Calculated properties

reaction Ru(CH3C(CH)CHC(CH2)CH3)(EtCp)* → Ru(EtCp)* + CH3C(CH)CHC(CH2)CH3* on Ru(10-15) by r2SCAN+rVV10//rev-vdW-DF2 (remark: this method puts whole depositions too far uphill) => reaction energy (each species adsorbed separately) -0.86 eV
amorphous InGaZnO4, O atom (bonded to 3 In; 2.93 Å from the defect) at an O vacancy holding one H (charge -1; as H on metal; the missing O was bonded to 1 In, 1 Ga and 1 Zn; nearest metals Ga at 1.4 Å, In at 1.7 Å, Zn at 2.2 Å, Zn at 3.3 Å and In at 3.5 Å) by HSE06 on r2SCAN geometries (remark: such values missed their lab check; a learned potential made the glass; metals trap two of the electrons, and in HSE06 such forms are almost never as stable as charge +1) => quadrupole coupling C_Q of ¹⁷O 6.89 MHz
a-TiO₂ with an OH site density of 4.1 sites/nm², inhibitor layer of pyridine (bound by pyridine + H* → C5H6N*), slab cell with a surface area of 1.46 nm² by r2SCAN+rVV10 (remark: this method missed its lab check on layers' densities and losses; one patch of a glass that a learned potential made) => reaction energy per added molecule (from 0 to 0.7 per nm²) -1.44 eV
vacancy-compensated Ca-doped Pca2₁ ZrO₂, Ca on 6.25% of cation sites and vacancies on 3.12% of O sites, zero stress, one Zr₃₀Ca₂O₆₂ special quasirandom structure (SQS) by DFT (r2SCAN) (remark: not checked against measurements; the polar phase is strongly distorted) => lattice constant a 5.239 Å, lattice constant b 5.101 Å, lattice constant c 5.146 Å
Cu (space group Fm-3m), in uniaxial strain normal to (111), lateral lattice held by DFT (r2SCAN) (remark: past the first instability in r2SCAN) => true tensile stress (at 15.8% tensile strain) 23.2 GPa, true tensile stress (at 16.5% tensile strain) 23.5 GPa, true tensile stress (at 18% tensile strain) 24.0 GPa, true tensile stress (at 21% tensile strain) 24.5 GPa, true tensile stress (at 24% tensile strain) 24.4 GPa, true tensile stress (at 27% tensile strain) 23.8 GPa
Pca2₁ Hf₀.₅Zr₀.₅O₂ with 9.38% Ge on the cation sites, fully relaxed (zero stress), one Zr₁₅Hf₁₄Ge₃O₆₄ SQS realization, single ferroelectric domain, Voigt axes 1 ∥ long lattice vector and 3 ∥ P counted from fluorite by r2SCAN+rVV10 (remark: not checked against measurements) => elastic constant C44 78 GPa, elastic constant C55 51 GPa, elastic constant C66 101 GPa
subsurface interstitial F under the stepped Mo(321) surface, 1.8 F atoms/nm², most stable site 2.15 to 4.3 Å deep by rev-vdW-DF2 => height of F above the clean surface's top atoms -4.46 Å, distance from F to the nearest Mo 2.05 Å, Bader charge of F -0.81 e
gaseous Rh(acac)(C2H4), name: (acetylacetonato)(ethylene)rhodium by r2SCAN-D4//ωB97X-D3(BJ) (remark: not checked against measurements) => vertical ionization energy 6.99 eV, adiabatic ionization energy 6.90 eV, vertical electron affinity 0.66 eV, adiabatic electron affinity 1.00 eV, anion vertical detachment energy 1.79 eV
Zr(NEtMe)4 adsorbed on amorphous Al2O3 with 7.2 F per nm², molecular adsorption, coverage 0.45 nm⁻² by r2SCAN+rVV10 (remark: not checked against measurements; one small patch, and a learned potential made the glass; the surface is metastable, as it has a lower form) => adsorption energy (negative if bound) -2.77 eV
AlMe2Cl adsorbed on GaN(10-10), with one F on each top Ga and one H on each top N, molecular adsorption, coverage 1.01 nm⁻² by r2SCAN+rVV10 (remark: not checked against measurements; counts from the monomer, though the vapour can be largely dimers; at best metastable, as a reacted form is lower in r2SCAN+rVV10) => adsorption energy (negative if bound) -1.41 eV
bixbyite In₂O₃ (space group Ia-3), Al at the In position, Wyckoff 8a site, 6-fold coordinated by O, mean neighbour distance 2.18 Å by hybrid DFT (HSE06) => lowest stable charge 0.00 e
aminated monoclinic HfO2(001), with 3.8 bridging NH2 and 3.8 bridging OH per nm², etch step *Hf + *NH2 + HCl(g) + H2O(g) → *Hf-Cl + H2O(g) + NH3(g) (HCl turning NH2 into NH3, with H2O as the proton's relay), 1.06 nm² cell by ωB97M-V//r2SCAN+rVV10 (remark: not checked against measurements; a better way to the gas may need less; the surface is metastable, as it has a lower form) => desorption energy of both gaseous products 1.64 eV
amorphous phase of In-Ga-Zn-O with 2:1:1 cation stoichiometry, In atom (bonded to 5 O at 2.05 to 2.29 Å), defect-free, melt-quenched sample 6 by DFT (r2SCAN) (remark: such values missed their lab check, which had only other elements; a learned potential made the glass; the sign means little, as η is near 1) => quadrupole coupling C_Q of ¹¹⁵In 229 MHz, field-gradient asymmetry η 0.91
the gas-phase ion-pair formation e⁻ + CF2ClBr → CF2Cl⁺ + Br⁻ + e⁻ by PBE0-D3(BJ)//ωB97X-D3(BJ) (remark: not checked against measurements) => thermochemical threshold energy at 0 K 7.96 eV
Mo(OH)* → MoO* + H* on the Mo/N-terminated β-Mo₂N(001) surface by harmonic transition-state theory on RPBE//rev-vdW-DF2 => log10 of the forward rate constant in s⁻¹ (200 °C) -1.9, log10 of the forward rate constant in s⁻¹ (300 °C) 0.4, log10 of the forward rate constant in s⁻¹ (400 °C) 2.0, log10 of the backward rate constant in s⁻¹ (300 °C, per site at unit coverages) -0.7
the gas-phase dissociation GaMe2(CH2Ph)⁺ → GaMe2 + CH2Ph⁺ by ωB97M-V//ωB97X-D3(BJ) (remark: not checked against measurements) => dissociation energy at 0 K 2.50 eV
hydroxylated (0001) surface of α-quartz SiO₂ (geminal silanols, 9.7 OH/nm²), ordered monolayer of the aminosilane C16H37NSi (O-H* + R-SiMe2(NMe2) → O-SiMe2R* + HNMe2, R = dodecyl), 3.25 molecules/nm², 2 per cell by optB88-vdW on rev-vdW-DF2 geometries (remark: not checked against measurements) => reaction energy per molecule (from the uncoated surface and the gas, negative if favourable) -1.52 eV
Ni(CH2CCH2)Cp adsorbed on Ni-terminated δ-Ni2Si(100) (axes b < a < c) by optB88-vdW//rev-vdW-DF2 (remark: the same calculation in rev-vdW-DF2 missed its lab check) => formation energy (against Ni(s), CH4(g) and H2(g)) 7.43 eV
the aqueous equilibrium [Ga(H2O)6]³⁺ + C6H5O3⁻ ⇌ [Ga(C6H5O3)(H2O)4]²⁺ + 2 H2O, ligand, in any protonation state: maltolate by ωB97M-V/C-PCM//B3LYP-D4 with no outer waters (remark: the same calculation in ωB97M-V/SMD missed its lab check) => log10 of the binding constant at 25 °C 37.4
Ir(111) with one fcc-bound O atom per four top-layer Ir atoms (2×2 periodicity), surface Ir atom (bonded to 9 Ir, and to Cl of the adsorbate; 1.2 Å below the adsorbate-free surface's top heavy atom; one of 3 alike) beside reacted TaCl5 (split into Cl4Ta (on Ir and O) and Cl (on Ir)), surface concentration Γ = 0.98 nm⁻² by RPBE ΔSCF on r2SCAN+rVV10 geometries (remark: its lab check passed, but had no case like this; other products may be lower) => core-level Ir 4f7/2 binding energy (from the Fermi level, calibrated to one measured line) 60.53 eV, core-level Ir 4f7/2 binding-energy shift (relative to the substrate's own line) -0.28 eV
B₂H₆ adsorption on Si(100)-2×1 with a single H on each atom of every dimer, molecular adsorption, coverage 0.85 nm⁻² by HSE06-D3//r2SCAN+rVV10 (remark: not checked against measurements) => adsorption energy (negative if bound) -0.26 eV
electron-impact fragmentation of WH₆ gas into a rearranged WH₅⁺ cation and the atomic anion H⁻ by r2SCAN-D4//ωB97X-D3(BJ) (remark: not checked against measurements) => thermochemical threshold energy at 0 K 10.61 eV
bare NiAl(110), surface Al atom (bonded to 6 Ni and 4 Al, and to Cl of the adsorbate; level with the adsorbate-free surface's top heavy atom; one of 3 alike) beside reacted PCl3 (split into P (on Al and Ni) and 3 × Cl (on Al and Ni)), coverage 1.08 per nm² by r2SCAN+rVV10 (remark: other products may be lower) => shortest bond length Al-Ni 2.43 Å, longest bond length Al-Ni 2.58 Å, shortest bond length Al-Al 2.81 Å, longest bond length Al-Al 2.96 Å, bond length Al-Cl (to the adsorbate) 2.46 Å
H-passivated Ge(001)-2×1, loss peak (mostly the symmetric Ge-H stretch of GeH2 bonded to two Ge) in the infrared difference spectrum (after less before, reacting groups only, field normal to the surface, 20 cm-1 line width) of the step H* + H* → H2(g) (with both atoms from the first of two neighbouring top atoms that aren't dimerised (GeH-H and GeH-H); each site atom also has an outer H), A_cell = 2.6 nm² by r2SCAN+rVV10 (remark: not checked against measurements; this method's intensities are noisy on Si and Ge, and weak ones by twofold or more; the product may have lower forms) => infrared intensity lost (per cell, as that of one line of the same height) 7.6 km/mol